transition-state theory on optB88-vdW//r²SCAN+rVV10 predicts that the reaction O-H* + HfCp(NMe2)3 → O-Hf(C5H5)(NMe2)2* + HNMe2 (HfCp(NMe2)3 = (cyclopentadienyl)tris(dimethylamido)hafnium) at a full inhibitor layer of 1,2,4-triazole (bound by triazole + OH* → C2H2N3* + H2O; 3.4 per nm²), less one molecule per cell, on amorphous SiO2 with 4.1 OH/nm² (surface cell area 1.45 nm², p = 10 Pa) (remark: not checked against measurements; one patch of a glass that a learned potential made; the slab has a lower form; with estimated vibrations) has an E_a for desorption of the gaseous product (Arrhenius, 250 °C) of 0.91 eV and a decadic logarithm of the rate constant for release of the gaseous product from the surface in s⁻¹ at 250 °C of 10.4. r2SCAN meta-GGA gives an O atom (bonded to 2 In, 1 Ga and 1 Zn; 3.74 Å from the defect) at interstitial H (charge +1; as a hydroxyl; nearest metals In at 2.5 Å, In at 2.7 Å, In at 2.7 Å, Ga at 2.7 Å and Ga at 2.8 Å) in InGaZnO4 with an amorphous structure (remark: not checked against measurements; a learned potential made the glass; without the cell's charged background, about 0.2 eV higher per unit of positive charge; with the core hole its sign may differ) an O 1s XPS binding energy shift (initial-state approximation) referenced to the mean of all O sites in the defect-free film of 0.34 eV and an initial-state O 1s core-level binding energy shift relative to the same atom in the defect-free structure of 0.05 eV. r2SCAN meta-GGA gives an In atom (neighbours O at 2.04, 2.04, 2.06 and 2.20 Å; nearest metal Ga at 3.20 Å; 2.06 Å from the defect) at an O vacancy (charge +1; the missing O was bonded to 3 In and 1 Ga; nearest metals Ga at 1.9 Å, In at 2.1 Å, In at 2.4 Å, In at 2.5 Å and In at 3.7 Å) in In-Ga-O in the amorphous phase (In:Ga at. ratio 3:1) (remark: not checked against measurements; a learned potential made the glass; this method's Ga and In couplings were 30 to 70% too small in two measured radicals; the isotropic part lacks core polarization; this form is never the stable one in HSE06) an A_iso(¹¹⁵In) of 418 MHz, a ¹¹⁵In A-tensor principal value (smallest by absolute value) of 387 MHz, an intermediate-magnitude principal value of the ¹¹⁵In hyperfine tensor of 392 MHz and an A_max(¹¹⁵In) (hyperfine principal value of largest magnitude) of 476 MHz. r2SCAN meta-GGA gives an O atom (bonded to 3 Ga; 2.54 Å from the defect) at an O vacancy (charge +2; the missing O was bonded to 3 Ga; nearest metals Ga at 1.7 Å, Ga at 2.0 Å, Ga at 2.0 Å, Ga at 3.0 Å and Ga at 3.5 Å) in amorphous Ga2O3 (remark: such values missed their lab check; a learned potential made the glass; includes a lasting rearrangement of the glass) a ¹⁷O quadrupolar coupling constant C_Q of 6.22 MHz and a η_Q of 0.35. DFT (PBEsol) predicts that interstitial C at the 1/2⟨111⟩ screw dislocation in cubic Mo (Im-3m, No. 229) (b = 1/2⟨111⟩, line direction ⟨111⟩, defect spacing of 8.1 Å along the line) has a distance between C and its closest neighboring atom at the core of 2.1 Å, a net charge of C at the dislocation core from Löwdin population analysis of -0.73 e, a core-centre distance of the minimum-energy site of 1.4 Å and a ΔV/V (Voronoi) of its most favorable site in the clean core of 2.8 %. LAK ΔSCF on r²SCAN geometries gives an In atom (with a share of the trapped electrons; neighbours O at 2.12, 2.14 and 2.30 Å; nearest metal Ga at 2.71 Å; 2.6 Å from the defect) at an O vacancy holding one H (charge -1; as H on metal; the missing O was bonded to 1 Ga and 2 Zn; nearest metals Zn at 2.0 Å, Zn at 2.0 Å, Ga at 2.1 Å, In at 2.6 Å and Ga at 3.3 Å) in amorphous 5:1:3 indium-gallium-zinc oxide (remark: not checked against measurements; a learned potential made the glass; metals trap two of the electrons, and in HSE06 such forms are almost never as stable as charge +1; without the cell's charged background, about 0.2 eV higher per unit of positive charge) an indium 3d core-level binding energy minus its mean value in the film without defects of -0.06 eV. optB88-vdW//r²SCAN+rVV10 gives the reaction MoCl5 → MoCl4* + Cl* at a full inhibitor layer of hexanethiol (bound by HexSH + OH* → C6H13S* + H2O; 4.5 per nm²), less one molecule per cell, on amorphous Al2O3 with 7.2 OH/nm² (1.11 nm² supercell) (remark: not checked against measurements; in the adsorbed product the ligand only bridges to the surface; one patch of a glass that a learned potential made; the slab has a lower form) a reaction energy from the separated reactants to the adsorbed products of -0.56 eV. ωB97X-D3(BJ) predicts that gaseous Al(OiPr)3 (name: triisopropoxoaluminium) has a q_Hirshfeld(Al) of 0.66 e and a Hirshfeld charge on each isopropoxo ligand of -0.22 e. binary-encounter-Bethe (BEB) theory on Hartree-Fock orbitals with an ωB97M-V threshold gives gaseous ZrCl2(NEt2) (name: dichloro(diethylamido)zirconium) (remark: not checked against measurements; Hartree-Fock's electronic state may differ from DFT's) a maximum total electron-impact ionization cross section of 22.8 Å² and an electron ionization (EI) cross-section peak energy of 74 eV. r2SCAN meta-GGA predicts that an In atom (bonded to 6 O at 2.06 to 2.44 Å) in amorphous In-Ga-Zn oxide (In:Ga:Zn = 1:1:2) (defect-free, quenched sample 4) (remark: such values missed their lab check, which had only other elements; a learned potential made the glass) has a nuclear quadrupole interaction constant C_Q(¹¹⁵In) of 211 MHz and a η_Q of 0.13. r²SCAN+rVV10 gives the reaction ScI* + F* + HI(g) → ScI2* + HF(g) at a top Sc atom (originally bonded to 6 F) on six-coordinated surface site of ScF3(100) (1.62 nm² surface cell) (remark: not checked against measurements) an energy change on ligand uptake of 0.10 eV. rev-vdW-DF2 predicts that the fragmentation of surface-bound SiI3N(C(CH3)(NCH3))(CH3) into SiI3 and N,N'-dimethylacetamidinate (Me-amd) adsorbates on IrSi(011) with silicon termination (lattice constants b < a < c) (Me-amd: N,N'-dimethylacetamidinate) (remark: this method missed its lab check; a lower, chelated state may have been missed; the path may rise further; a lower path, on which other bonds change too, may exist; only an estimate, as no saddle converged; further bonds break past the saddle) has an activation energy (E_a) relative to the adsorbed reactant state of 0.55 eV.